First-principles data

orthorhombic barium beryllium uranium sulfide (Ba2BeUS5) (Cmc21) was studied in r2SCAN+rVV10, where its n-type DOS effective mass equals 6.5 m0, its electron effective density of states (Nc) at room temperature equals 4.1e+20 cm^-3, its energy offset of the next same-spin conduction band equals 0.00 eV, its hole mass equals 1.4 m0, its valence-band density-of-states effective mass equals 4.6 m0 and its VB effective density of states at room temperature equals 2.5e+20 cm^-3.

Within r2SCAN, cubic lutetium niobium oxide (Lu2Nb2O7) (Fd-3m) is found to have a Drude plasma energy ħΩ_p of 0.37 eV, a r.m.s. Fermi speed of 1.48 ×10⁵ m/s and a ρ·λ of 575 ×10⁻¹⁶ Ω m².

Within r2SCAN, monoclinic palladium germanide (Pd5Ge) (C2/m) is found to have an average volume per atom of 14.9 Å3/atom.

Within r2SCAN, Nb4MoRu3 (Pmmm) is found to have a C_abs/V of a small sphere in water (400–700 nm) of 7.7 μm²/μm³ and a C_abs/V of a small sphere in water (700–1350 nm) of 3.7 μm²/μm³.